Compound; Symmetry; System; Theory; Density of states N(E) averaged over approximately EF ± 0.2 eV [states/eV per atom]
Zr4CoPd (110); P4/mcc; 9.1 Å film; r²SCAN+rVV10; 1.003